Computed values

Al2W3O12 (space group Pbcn) / HSE06+D3 (remark: D3 may have made this false; the highest of several in any direction) / zone-center LO phonon frequency 1091 cm-1